one additional Cl atom incorporated in an amorphous TaN matrix, in one cell, at the highest saddle of the easiest endless path, with nearby atoms Ta 2.36, Ta 2.38, N 2.44, Ta 2.44, N 2.50, N 2.57, N 2.64, N 2.68, Ta 2.69 Å away by DFT-r2SCAN (remark: a learned potential made the glass) → QTAIM charge on Cl -0.73 e, approximate partial atomic volume of chlorine 12.6 Å^3, largest displacement magnitude among host atoms (on N) 1.38 Å